{"formula": "Ag₅YBa₂S₆", "sg": "C2/m", "xc": "the study of doping limits (r2SCAN+rVV10, against HSE06's band edges)", "n-type pinning energy below the CBM [eV]": 1.049, "E_pin(p-type) − E_VBM [eV]": -0.02}
{"formula": "spinel Y2MgS4", "sg": "Fd-3m", "xc": "the study of doping limits (r2SCAN, against HSE06's band edges)", "n-type pinning energy below the CBM [eV]": -0.69, "E_pin(p-type) − E_VBM [eV]": 0.79, "lesser of the p-type doping limit above E_V and the n-type doping limit below E_C [eV]": -0.69}